At the PBEsol level, 10H-SiC (P3m1) (+3.6% biaxial strain in the (0001) plane) shows a frequency of the lowest Γ-point optical mode (negative values denote imaginary frequencies) of 89.52 cm^-1 and a direction-averaged optical dielectric constant of 7.394. In the lab, unstrained SiC (phase not stated) shows an electronic permittivity of 6.7 (table mostly at 300 K).
According to PBEsol, Ge2W (I4/mmm) (+0.75% strain applied along the [001] axis) has a calculated band gap of 0.0 eV.